Simulation summary

Within GGA-PBE, a neutral vacancy on the O sublattice (3-fold site) in Ti4LiKO8 (F-43m) (28-atom host supercell, chemical potentials taken from the elemental phases) is found to have a formation energy E_f of 4.3 eV.